formula, symmetry, theory, result, experiment
HgC3NH4Cl2, "P-1, No. 2", r2SCAN+rVV10, "electrons per atom (filled shells, N 2p) 3.6; band centre from the valence band top (filled shells, N 2p) -4.24 eV; electrons per atom (filled shells, H 1s) 0.7; band centre from the valence band top (filled shells, H 1s) -5.20 eV; electrons per atom (filled shells, Hg 5d) 9.9; band centre from the valence band top (filled shells, Hg 5d) -5.48 eV", -
RbO8, "C2/m, No. 12", HSE06 hybrid DFT, sizes of the largest moments within atomic spheres (O) 0.54 μB, -
Ir5ScP, "P4/mmm, No. 123", r2SCAN meta-GGA, interband ε2 (3 eV) 24; interband ε2 (5 eV) 12, -
GeTe2 (germanium ditelluride), "Fdd2, No. 43", HSE06 hybrid DFT, computed band gap 1.28 eV, "GeTe2 (phase not stated): optical gap 0.84 eV (film, annealed at 80 °C, partly crystallised, Tauc plot)"
RbCoCl3 (rubidium cobalt trichloride), "P63/mmc, No. 194", r2SCAN+U+rVV10, mean Bader charge (Rb) 0.89 e; mean Bader charge (Co) 1.25 e; mean Bader charge (Cl) -0.71 e, -
Mn3Pd12Pt, P4/mmm, r2SCAN meta-GGA, mean Bader basin volume (Mn) 10.8 Å³; mean Bader basin volume (Pd) 15.7 Å³; mean Bader basin volume (Pt) 17.1 Å³, -
Ru4Ti3Si, "R-3m, No. 166", r2SCAN meta-GGA, resistivity times mean free path along worst axis 331 ×10⁻¹⁶ Ω m², -
AlW2TiC2, "P63/mmc, No. 194", r2SCAN meta-GGA, unscreened plasma energy of free electrons 3.68 eV; least unscreened plasma energy over polarisations 2.73 eV; sunlight absorbed by an opaque piece 49 %; daylight through a 10 nm film 26 %; mean interband ε2 from 800 to 2500 nm 24, -
AuPd5Ti6, "Immm, No. 71", r2SCAN meta-GGA, volume 15.6 Å³ per atom, -
Ru6Ti5Sb, "Immm, No. 71", r2SCAN meta-GGA, absorption of a small sphere in water (400 to 700 nm) 6.8 μm²/μm³; absorption of a small sphere in water (700 to 1350 nm) 1.9 μm²/μm³, -
SrNb2O6, P-31m, r2SCAN meta-GGA, hole mass (in the ab plane) 3.1 m_e; hole mass (along c) 2.1 m_e, -
Ti3RuCu2, P4/mmm, r2SCAN meta-GGA, nearest neighbours (Ti–Cu) 2.61 Å; nearest neighbours (Ti–Ru) 2.65 Å, -